DFT results

Q: What does one-shot HSE06 on r²SCAN+rVV10 orbitals and geometries give for a free-standing (111) film of 2 cation layers cut from polar orthorhombic (Pca21) ZrO2 (polar axis c, with 1 × (OH⁻ added on the positive face and H⁺ added on the negative face) per 46 Å² cell) (remark: this method missed its lab check; sensitive to the arrangement of H; the k-mesh can miss a band edge)?
A: The ionization energy (IE) from the bulk VBM at the face with positive polarization charge is 7.64 eV and the bulk-referenced IP on the negative side of the polarization is 7.32 eV.